First-principles data

ordered GaP0.2As0.6Sb0.2(010) surface (Cm, No. 8), 4.0 Å thick film by HSE06 → surface energy 0.5 J/m²
TaNb2Mo3(100) surface (Cmm2, No. 35), 9.6 Å thick film by SevenNet-l3i5 (machine-learned potential) → surface energy 2.6 J/m²
TiRh8(110) surface (I4/mmm, No. 139), 22.8 Å thick film by PET-OMAD-S (machine-learned potential) → surface energy 2.3 J/m²
Li2PtAl(110) surface (F-43m, No. 216), 10.6 Å thick film by r2SCAN+SOC → surface energy 1.1 J/m²
U2RuC2(001) surface (I4/mmm, No. 139), 6.2 Å thick film by LDA → surface energy 2.4 J/m²
TiSnS4(110) surface (Imma, No. 74), 5.0 Å thick film by WC (remark: doubtful: it includes the strain energy of another functional's geometry) → surface energy 0.3 J/m²
ordered Hf0.75Ti0.25P(11-20) surface (P3m1, No. 156), 3.6 Å thick film by rev-vdW-DF2 (remark: doubtful: it includes the strain energy of another functional's geometry) → surface energy 1.6 J/m²
Mg2RuH6(111) surface (Fm-3m, No. 225), 15.2 Å thick film by BLYP (remark: doubtful: it includes the strain energy of another functional's geometry) → surface energy 0.3 J/m²